First-principles data

TaNb (R-3m) was studied in r2SCAN (remark: doubtful), where its ΔH_mix from the Fd-3m end members Nb and Ta equals -24.37 meV/atom.
Within LDA (VWN), Nb₅Ta (F-43m) (remark: doubtful: it includes the strain energy of another functional's geometry) is found to have a ΔH_mix from the Fd-3m end members Nb and Ta of -14.10 meV/atom.